| Crystal | Theory | Remark | Energy of the defect at the boundary minus that of the same defect in bulk TaN [eV] |
|---|---|---|---|
| diffusion of the pair of substitutional Al and a vacancy on Ta sites along the (11-21) twin boundary in WC-type TaN | DFT-r2SCAN | not checked against measurements; not relaxed in its magnetic state | -2.18 |